Q: What does r²SCAN give for a Ge-for-La substitution adjacent to a Si-for-La substitution in A-type lanthanum sesquioxide (in its lowest form at each charge) (remark: not checked against measurements)?
A: The relaxation volume of the defect with charge 0 is -7.8 Å3, the slope of the defect formation energy versus biaxial strain in the (001) plane (tensile positive) for charge state 0 is 368 meV/%, the strain derivative of the defect formation energy for uniaxial stress along [100] (tensile strain positive), charge state 0, minimum over defect orientations is 40 meV/% and the strain derivative of the defect formation energy for uniaxial stress along [100] (tensile strain positive), charge state 0, maximum over defect orientations is 86 meV/%.

Q: What does r2SCAN+rVV10 give for the reaction Mg-O + HF → Mg-F + H-O of one molecule with one Mg-O bond in MgAl<sub>2</sub>O<sub>4</sub> in the amorphous state (at one 2.12 Å bond picked for a low product, with the attacked Mg bonded to 5 O, and the leaving O to 1 Al and 3 Mg at angles of 83°, 88° and 128° to the bond, in the product) (remark: a learned potential made the glass; other bonds change too; the molecule falls apart with no barrier; the attacked bond doesn't fully break)?
A: The Bader charge on the attacked Mg atom is 1.70 e, the q<sub>Bader</sub>(leaving O) is -1.50 e, the net Bader charge on the reacting molecule's F is -0.90 e and the Bader effective charge of the H atom that undergoes transfer is 0.63 e.